When MnNi5Ga4 (P4/mmm, no. 123) (cell parameters taken from MnNi5Al4) is calculated with mBEEF, the electronic density of states near the Fermi level (within about 0.2 eV) is 0.467 states/eV per atom, the spin polarization P close to the Fermi level is -15.02 % and the largest local spin magnetic moment μ_spin is 3.788 μ_B.
When neptunium (Im-3m, no. 229) is calculated with HSE06, the electronic density of states near the Fermi level (within about 0.2 eV) is 2.280 states/eV per atom, the average Fermi velocity is 4.215 10⁵ m/s and the energy relative to the Pnma phase is 830.6 meV per atom.
When PtAgIr6 (P4/mmm, no. 123) is calculated with optB88-vdW, the electronic density of states near the Fermi level (within about 0.2 eV) is 1.611 states/eV per atom.
We ran HSE06 on MoIrAu (P2_1/m, no. 11) and found that its electronic density of states near the Fermi level (within about 0.2 eV) is 0.343 states/eV per atom, its modulus of rigidity (Hill average) is 76.81 GPa, its E_VRH is 211.0 GPa, its Poisson's ratio from the Hill-averaged bulk and shear moduli is 0.373, its isotropic aggregate VP is 4.652 km s⁻¹ and its transverse sound velocity vt of the polycrystalline aggregate is 2.091 km s⁻¹.
When Au3Cu7 (C2/m, no. 12) is calculated with LDA, the electronic density of states near the Fermi level (within about 0.2 eV) is 0.287 states/eV per atom.
We ran HSE06 on SrLi2Pd (Cmcm, no. 63) (cell parameters taken from SrMg2Pd) and found that its electronic density of states near the Fermi level (within about 0.2 eV) is 0.344 states/eV per atom.
We ran LDA on Hf3Rh2AuAl3 (P-62m) and found that its electronic density of states near the Fermi level (within about 0.2 eV) is 0.318 states/eV per atom.
When Pt2Ni3Pb4 (P3m1, no. 156) (-2.25% equibiaxial strain in (0001)) is calculated with r²SCAN, the electronic density of states near the Fermi level (within about 0.2 eV) is 0.502 states/eV per atom, the E_strain is 13.00 meV per atom and the direction-averaged in-plane stress σip (positive for tension) is -4.961 GPa.